Computed values

PBEsol run on monoclinic ordered Sc0.75Al0.25N (C2/m), neutral v_{Al}, relative to the pure elements, supercell of 32 atoms (remark: doubtful) finished: ΔEf = 7.79 eV